Simulation summary

Within r2SCAN+rVV10, a surface Rh atom (bonded to 9 Rh, and to O of the adsorbate; level with the adsorbate-free surface's top heavy atom; one of 2 alike) beside intact adsorbed CF3COOH on clean Rh(111) surface (coverage 1.01 per nm²) is found to have a min. Rh-Rh bond distance of 2.65 Å, a largest bond length d(Rh–Rh) of 2.76 Å and a rhodium–oxygen bond distance to the adsorbate of 2.19 Å.
an isolated pair of neutral C and Ga atoms (lowest electronic state found) was studied in scalar-relativistic r2SCAN, where its HOMO level at 0.125 Å separation equals -2.52 eV, its HOMO level at 0.15 Å separation equals -3.51 eV, its HOMO level at 0.2 Å separation equals -3.71 eV, its HOMO level at 0.25 Å separation equals -3.40 eV, its HOMO level at 0.3 Å separation equals -3.18 eV and its HOMO level at 0.35 Å separation equals -3.33 eV.
The band of the scissor of NH2 bonded to Si (3 modes per cell) at the reacting site after the step N-H* + SiMe3(NMe2) → N-SiMe2(NMe2)* + CH4 on β-Si<sub>3</sub>N<sub>4</sub>(0001) with NH<sub>2</sub> and NH coverages of 6.0 and 6.0 nm⁻² (1.5 nm² cell) was studied in rev-vdW-DF2 (remark: not checked against measurements; the product may have lower forms), where its IR intensity per cell with the field normal to the surface equals 55 km/mol.
Within HSE06 on r2SCAN+rVV10 geometries, Ruddlesden-Popper Sr3Ti2O7 ((001) film clamped to the lattice of LaNiO3, space group Ccce) (remark: not checked against measurements) is found to have a theoretical energy band gap of 3.68 eV.
the gas-phase ion-pair dissociation e⁻ + CHF<sub>2</sub>Cl → CF<sub>2</sub>Cl⁺ + H⁻ + e⁻ was studied in CCSD(T)//ωB97X-D3(BJ) (remark: not checked against measurements), where its thermochemical threshold at 0 K equals 12.11 eV.
gaseous Mo(dmae)⁻ (quintet, rearranged, anion of: (2-dimethylaminoethoxo)molybdenum) was studied in r2SCAN-D4//ωB97X-D3(BJ) (remark: a ground state's spin is unsure), where its ΔE<sub>elec</sub> (septet minus quintet) equals -0.11 eV.
Within RPBE ΔSCF on r2SCAN+rVV10 geometries, a surface Ti atom (bonded to 7 Si, and to O and N of the adsorbate; 0.1 Å above the adsorbate-free surface's top heavy atom) beside intact adsorbed N2O on pristine (001) facet of C54-type TiSi<sub>2</sub> (coverage 0.64 per nm²) (remark: its lab check passed, but had no case like this; the thin slab distorts; the surface is metastable, as it has a lower form; at best metastable, as a reacted form is lower) is found to have a Ti 2p3/2 core-level shift with respect to the substrate line of 0.72 eV.
Within r2SCAN with HSE06 band edges, substitutional N on the F site (N<sub>F</sub>) in cubic calcium fluoride (Fm-3m, #225) (remark: the host's gap may be too narrow) is found to have a charge-state transition level (2+/+) referenced to the VBM of 2.11 eV, a charge-state transition level (2+/+) under the CBM of 7.33 eV, a charge-state transition level (+/0) referenced to the VBM of 3.18 eV, a charge-state transition level (+/0) under the CBM of 6.26 eV, a charge-state transition level (0/−) referenced to the VBM of 5.67 eV and a charge-state transition level (0/−) under the CBM of 3.77 eV.
the TS1 structure on the aqueous-phase pathway for Si–N scission of Si(NH<sub>2</sub>)<sub>3</sub>-N(CH<sub>3</sub>)SiH<sub>3</sub> (a molecular model of SiCN) by the HF<sub>2</sub>⁻ anion (3 further explicit waters, etchant at 1 mol/L, associative path; at this point: Si-F forms) was studied in ωB97M-V/SMD//B3LYP-D4, where its Wiberg bond index (WBI) for the Si-N bond to the departing group equals 0.73, its central Si atomic charge (IAO) equals 1.73 e, its IAO charge on the leaving N equals -1.02 e and its Si-F Wiberg bond order (forming bond) equals 0.17.
Substitutional As on the O site (As<sub>O</sub>) in beta-gallium(III) oxide (on the O site with 4 Ga neighbours at a mean 2.01 Å, net spin 0 μB at charge +5 and 1 μB at charge +4) was studied in r2SCAN + one-dimensional multiphonon theory with HSE06 coupling (remark: it has rearranged away from the named sites; the same atoms are lower as another defect; one charge is never the lowest (negative U); an unsure charge correction; from an extrapolated curve; near or past the s-wave limit, so it only shows fast capture; such values missed their lab check badly, and real capture can be far faster), where its direct MPE electron capture cross section at 300 K (initial charge +5) equals 4.5e-13 cm².
gaseous MoH2F3⁺ (rearranged, cation of: trifluorodihydridomolybdenum) was studied in ωB97M-V//ωB97X-D3(BJ), where its ground-state spin multiplicity (2S + 1) equals 3.
SiMe2(NMe2)2 adsorbed on bare Ti(0001) (coverage 0.84 per nm², reacted: split into SiC4H10N (on Ti), 2 × H (on Ti) and C2H6N (on Ti), 1 Si-N and 2 C-H bonds opened) was studied in vdW-DF2 (remark: the same calculation in r2SCAN+rVV10 missed its lab check; other products may be lower), where its ΔE<sub>ads</sub>, reactive, from the gas phase (exothermic < 0) equals -3.16 eV.
The H–vacancy complex (H<sub>i</sub>–V<sub>Si</sub>) in beta-silicon carbide (3C polytype, charge -1, spin 1, about C3v symmetry, nucleus: Si with 4 C at 1.88 to 1.89 Å, 4.65 Å from the atom with the most spin, mean of 6 alike) was studied in PBEsol on HSE06 geometries (remark: the isotropic part lacks core polarization), where its ²⁹Si Fermi contact term equals -1.69 MHz and its axial spin-dipolar term b of the ²⁹Si A-tensor (A∥ = a<sub>iso</sub> + 2b) equals -0.47 MHz.
Within DFT (r2SCAN), a Ga atom (bonded to 4 O; to 5 O without the defect; 2.36 Å from the defect) at an O vacancy (charge 0; the missing O was bonded to 2 In, 1 Ga and 1 Zn; nearest metals In at 2.0 Å, In at 2.1 Å, Ga at 2.4 Å, Zn at 2.4 Å and In at 3.2 Å) in amorphous InGaZnO4 (remark: such values missed their lab check; a learned potential made the glass) is found to have a ⁷¹Ga quadrupole coupling constant (C_Q) of -13.4 MHz and a η (EFG) of 0.30.
β-Ga2O3 (C2/m) with H on 1.11% of the O sites (6.3×10²⁰ cm⁻³) (periodic array of neutral dopants, site beside 3 Ga (1 of them tetrahedral), at the undoped r2SCAN lattice, site symmetry m, no spin-orbit coupling) was studied in LAK on r2SCAN geometries (remark: the same calculation in HSE06 missed its lab check; another form is close in energy, and other methods may prefer it), where its theoretical Δ(E<sub>C</sub> − E<sub>V</sub>) on doping for the host-like band edges equals 0.079 eV.
Within detailed balance with unit sticking on r2SCAN+rVV10//rev-vdW-DF2, the HI adsorbate on an ε-TaN(10-11) slab with N termination (remark: the same calculation in rev-vdW-DF2 missed its lab check on binding energies; some starts fell apart, so it may be short-lived) is found to have a log10(k<sub>des</sub>/s⁻¹) at 200 °C of 2.4, a log10(k<sub>des</sub>/s⁻¹) at 300 °C of 4.6 and a log10(k<sub>des</sub>/s⁻¹) at 400 °C of 6.1.
Within PBEsol ΔSCF on HSE06 geometries, a Si atom (bonded to 4 O at 1.58 to 1.62 Å; 4.8 Å into the amorphous SiO2 from the interface) in a stack of SiO<sub>2</sub> over Si<sub>3</sub>N<sub>4</sub> (remark: atoms' shifts narrowly missed their lab check; one small model of the interface; the frozen core made Si's shifts 12% too large in test molecules; includes this model's interface dipole) is found to have a Si 2p core-level shift with respect to the mean binding energy in the a-Si<sub>3</sub>N<sub>4</sub> interior of 1.27 eV, a Si 2p binding energy shift without final-state screening, measured from the average line inside the amorphous Si<sub>3</sub>N<sub>4</sub> of 0.21 eV and an electronic relaxation contribution to the Si 2p BE shift from the average over interior silicon atoms of the amorphous Si<sub>3</sub>N<sub>4</sub> of 1.06 eV.
An O atom (bonded to 1 In and 2 Ga; to 1 In, 2 Ga and 1 Zn without the defect; 3.48 Å from the defect) at interstitial H (charge +1; as a hydroxyl; nearest metals Ga at 2.4 Å, Ga at 2.5 Å, Ga at 2.8 Å, Ga at 2.8 Å and In at 3.2 Å) in amorphous oxide with a metal composition of In:Ga:Zn = 2:3:1 was studied in DFT (r2SCAN) (remark: such values missed their lab check; a learned potential made the glass), where its ¹⁷O quadrupolar coupling constant C_Q equals -3.62 MHz and its η (EFG) equals 0.75.
Within DFT (r2SCAN), an O atom (bonded to 1 In, 1 Ga and 2 Zn; 2.61 Å from the defect) at an O vacancy holding one H (charge -1; as H on metal; the missing O was bonded to 2 In and 2 Zn; nearest metals Zn at 1.9 Å, In at 2.1 Å, In at 2.1 Å, Zn at 2.5 Å and In at 3.2 Å) in amorphous In-Ga-Zn oxide (In:Ga:Zn = 5:1:6) (remark: such values missed their lab check; a learned potential made the glass; it may ionize in a larger cell; metals trap two of the electrons, and in HSE06 such forms are almost never as stable as charge +1) is found to have a ¹⁷O quadrupolar coupling constant C_Q of 2.10 MHz and a η (EFG) of 0.79.
Within HSE06 ΔSCF on r2SCAN+rVV10 geometries, a surface Si atom (bonded to H and 2 Si, and to C of the adsorbate; 0.1 Å above the adsorbate-free surface's top heavy atom) beside reacted CO2 (inserted into a surface Si-Si bond) on 2×1-reconstructed Si(100) slab with both atoms of every dimer singly H-terminated (coverage 0.85 per nm²) (remark: other products may be lower) is found to have a Si 2p3/2 core ionization energy (relative to the vacuum level of the surface with no adsorbate, calibrated using one experimental peak) of 104.46 eV and a Si 2p3/2 core-level shift with respect to the substrate line of 0.55 eV.
the gas-phase dissociation Cu(OMe)2 → Cu(OMe) + OCH3 was studied in CCSD(T)//ωB97X-D3(BJ) (remark: not checked against measurements), where its ΔE<sub>diss</sub>(0 K) equals 2.56 eV.
The reaction RuCl2* + CO(g) → RuCl2(CO)* at the added Ru atom (originally bonded to 3 Ru) on Ru(0001) slab with an adatom (1.57 nm² cell) was studied in r2SCAN+rVV10 (remark: not checked against measurements; a state may be metastable; its electronic state is in doubt), where its ΔE<sub>uptake</sub> of the ligand equals -1.89 eV.
the gas-phase reaction TiCl3(NHEt) → TiCl3 + NHEt was studied in PBE0-D3(BJ), where its Ti-N bond distance to the departing ligand in the reactant complex equals 1.826 Å, its Wiberg-Mayer bond order to the leaving group (total) equals 1.23, its relaxed force constant of the dissociating bond equals 396 N/m, its Bader charge of the leaving ligand in the reactant equals -0.34 e and its ΔE<sub>elec</sub> for dissociation into unrelaxed fragments equals 348 kJ/mol.
SiMe2Cl2 adsorbed on TiN(111), with a full layer of NH in the places of the next N (coverage 1.08 per nm², intact) was studied in vdW-DF2 (remark: not checked against measurements; an idealized termination), where its E<sub>slab</sub>+ads − E<sub>slab</sub> − E<sub>ads</sub>,free equals -0.43 eV.